Crystal & Symmetry & Method & Remark & Highest Γ-point phonon frequency [cm⁻¹] \\
\hline
InBiTe2 & R-3m & rev-vdW-DF2 & without LO-TO splitting & 105 \\